{"compound": "As2SO2", "space_group": "C2", "system": "+4.5% biaxial strain in the (001) plane", "method": "DFT-LDA", "harmonic mean of the directional hole effective masses [m_0]": 1.167}